Simulation summary

bare Cu(111), surface Cu atom (bonded to 2 H and 9 Cu; 0.1 Å above the adsorbate-free surface's top heavy atom) beside the adsorbed product of the step H2 → H* + H* (H2 dissociates at a bond to H), coverage 1.14 per nm²
functional: RPBE ΔSCF on r2SCAN+rVV10 geometries
remark: the product may have lower forms
Cu 2p3/2 core-level binding energy relative to E_F (calibrated against one experimental peak): 932.88 eV
XPS chemical shift of Cu 2p3/2 from the substrate component: 0.07 eV

SiF2 precursor or reactant on a fluorinated monoclinic HfO2(-111) surface with 18.3 fluorine atoms per nm², not dissociated, surface concentration 0.76E14 cm-2
functional: r2SCAN+rVV10
remark: the surface is metastable, as it has a lower form; a bond of the surface opens
minimum F-Hf distance between adsorbate F and surface Hf: 2.18 Å
minimum Si-F distance between adsorbate Si and surface F: 1.92 Å
largest Δr(Si–F) upon adsorption: 0.185 Å

cyclo[C(CH2CH3)(SiI2)CHCHCHCH]* → cyclo[C(CH2CH3)(SiI)CHCHCHCH]* + I* on Ru/Si-terminated CsCl-type RuSi(110)
functional: rev-vdW-DF2
remark: this method missed its lab check
activation energy (E_a) relative to the adsorbed reactant state: 0.18 eV

rutile TiO2 with 1 Ti replaced by Zn and 2 O by F in a supercell of 8 formula units, lowest arrangement found, stress-free, space group C2/m, the ideal rutile cell's axes a ≤ b, single domain at 0 K and fixed strain
functional: LDA
remark: the same calculation in r2SCAN+rVV10 missed its lab check; undoped rutile TiO2 comes out much too soft
mean static relative permittivity: 88.4
static dielectric tensor component ε_aa: 87.5
static permittivity ε_b: 87.5
static dielectric constant along c: 90.2